| crystal | space group | method | result |
|---|---|---|---|
| RbCrSe2 | No. 160 | r2SCAN | root-mean-square displacement of Rb along one axis at 0 K 0.050 Å; root-mean-square displacement of Cr along one axis at 0 K 0.043 Å; root-mean-square displacement of Se along one axis at 0 K 0.042 Å |
| Pt5Se4 | P21/c | r2SCAN | root-mean-square displacement of Pt along one axis at 0 K 0.029 Å; root-mean-square displacement of Se along one axis at 0 K 0.036 Å |
| Ba5CaTe6 | No. 12 | r2SCAN+rVV10 | root-mean-square displacement of Ba along one axis at 0 K 0.042 Å; root-mean-square displacement of Ca along one axis at 0 K 0.060 Å; root-mean-square displacement of Te along one axis at 0 K 0.043 Å |
| Mg2VN3 | No. 36 | r2SCAN | root-mean-square displacement of Mg along one axis at 0 K 0.052 Å; root-mean-square displacement of V along one axis at 0 K 0.036 Å; root-mean-square displacement of N along one axis at 0 K 0.054 Å |
| Y3AuO6 | P-1 | r2SCAN | root-mean-square displacement of Y along one axis at 0 K 0.036 Å; root-mean-square displacement of Au along one axis at 0 K 0.027 Å; root-mean-square displacement of O along one axis at 0 K 0.055 Å |
| YPS | No. 62 | r2SCAN | root-mean-square displacement of Y along one axis at 0 K 0.038 Å; root-mean-square displacement of P along one axis at 0 K 0.050 Å; root-mean-square displacement of S along one axis at 0 K 0.048 Å |
| SrSb2F12 | No. 2 | r2SCAN+rVV10 | root-mean-square displacement of Sr along one axis at 0 K 0.048 Å; root-mean-square displacement of Sb along one axis at 0 K 0.036 Å; root-mean-square displacement of F along one axis at 0 K 0.066 Å |
| Y5Ge3 | No. 193 | r2SCAN | root-mean-square displacement of Y along one axis at 0 K 0.041 Å; root-mean-square displacement of Ge along one axis at 0 K 0.043 Å |
| GaSi3C3N | No. 6 | r2SCAN | root-mean-square displacement of Ga along one axis at 0 K 0.034 Å; root-mean-square displacement of Si along one axis at 0 K 0.039 Å; root-mean-square displacement of C along one axis at 0 K 0.047 Å; root-mean-square displacement of N along one axis at 0 K 0.047 Å |
| Sr2FePtO6 | No. 14 | r2SCAN+U | root-mean-square displacement of Sr along one axis at 0 K 0.041 Å; root-mean-square displacement of Fe along one axis at 0 K 0.039 Å; root-mean-square displacement of Pt along one axis at 0 K 0.025 Å; root-mean-square displacement of O along one axis at 0 K 0.060 Å |
| Cu3TaTeSe3 | R3m | r2SCAN | root-mean-square displacement of Cu along one axis at 0 K 0.050 Å; root-mean-square displacement of Ta along one axis at 0 K 0.030 Å; root-mean-square displacement of Te along one axis at 0 K 0.038 Å; root-mean-square displacement of Se along one axis at 0 K 0.042 Å |
| Ba2Fe2OS2F2 | I4/mmm | r2SCAN | root-mean-square displacement of Ba along one axis at 0 K 0.037 Å; root-mean-square displacement of Fe along one axis at 0 K 0.049 Å; root-mean-square displacement of O along one axis at 0 K 0.062 Å; root-mean-square displacement of S along one axis at 0 K 0.053 Å; root-mean-square displacement of F along one axis at 0 K 0.064 Å |
| Ba3Mn2S6 | I4/mmm | r2SCAN+rVV10 | root-mean-square displacement of Ba along one axis at 0 K 0.040 Å; root-mean-square displacement of Mn along one axis at 0 K 0.045 Å; root-mean-square displacement of S along one axis at 0 K 0.057 Å |
| WFe2 Laves phase | - | r2SCAN | root-mean-square displacement of W along one axis at 0 K 0.029 Å; root-mean-square displacement of Fe along one axis at 0 K 0.037 Å |
| Rb2TiO3 | No. 64 | r2SCAN | root-mean-square displacement of Rb along one axis at 0 K 0.052 Å; root-mean-square displacement of Ti along one axis at 0 K 0.043 Å; root-mean-square displacement of O along one axis at 0 K 0.070 Å |
| Au3AsS3 | No. 161 | r2SCAN | root-mean-square displacement of Au along one axis at 0 K 0.043 Å; root-mean-square displacement of As along one axis at 0 K 0.046 Å; root-mean-square displacement of S along one axis at 0 K 0.053 Å |